Within phonons alone in PBEsol, at 300 K, CuLi₂Si₂ (space group I4₁/amd) is found to have an electron mean free path λ (300 K) of 15.3 nm.

Cu₂YbGe₂ (space group I4/mmm) was studied in phonons alone in PBEsol, at 300 K, where its electron mean free path λ (300 K) equals 12.8 nm.

Hf2BiP (space group P63/mmc) was studied in phonons alone in PBEsol, at 300 K, where its electron mean free path λ (300 K) equals 17.3 nm.

BiY (space group P6₃/mmc) was studied in phonons alone in PBEsol, at 300 K, where its electron mean free path λ (300 K) equals 22.8 nm.

Within phonons alone in PBEsol, at 300 K, SnCd₂K₂P (space group P4/nmm) is found to have an electron mean free path λ (300 K) of 10.8 nm.

Within phonons alone in PBEsol, at 300 K, InCdNi₃S₂ (space group R-3m) is found to have an electron mean free path λ (300 K) of 9.2 nm.

SrAgH (space group Cmcm) was studied in phonons alone in PBEsol, at 300 K, where its electron mean free path λ (300 K) equals 7.2 nm.

Within phonons alone in PBEsol, at 300 K, Al₅PdSc (space group P4/mmm) is found to have an electron mean free path λ (300 K) of 14.2 nm.